Simulation summary

Crystal; Case; Method; Remark; Result
gaseous N,N'-diisopropyl-N'',N''-dimethylguanidine (Hguan); N atom (bonded to H and 2 C), isolated molecule; r2SCAN on r2SCAN+rVV10 geometries; -; "net Bader charge of the nitrogen atom in the ground state -1.23 e; final-state Bader charge of N, including the core-hole charge -1.18 e"
NbS⁻ + S dissociation channel of electron attachment to an isolated NbS2 molecule; -; r2SCAN-D4//ωB97X-D3(BJ); "not checked against measurements; a ground state's spin is unsure"; thermochemical threshold at 0 K 4.04 eV